Y4Te4O26S4 (P-1, no. 2) | r2SCAN | elastic constant C24: -1.9 GPa | elastic constant C25: -3.9 GPa | elastic constant C26: 13.2 GPa | elastic constant C34: -7.2 GPa | elastic constant C35: -3.2 GPa | elastic constant C36: 8.0 GPa
GaFe (R-3m, no. 166) | r2SCAN | elastic constant C11: 196 GPa | elastic constant C12: 102 GPa | elastic constant C13: 90.9 GPa | elastic constant C33: 201 GPa | elastic constant C44: 63.6 GPa | elastic constant C14: -18.6 GPa
Zn3Mg6Sr (P2_1/m, no. 11) | r2SCAN | elastic constant C46: 1.7 GPa
Cu2MnGaSe4 (I-4) | r2SCAN | elastic constant C11: 79.3 GPa | elastic constant C12: 57.8 GPa | elastic constant C13: 56.8 GPa | elastic constant C33: 85.8 GPa | elastic constant C44: 27.8 GPa | elastic constant C66: 29.2 GPa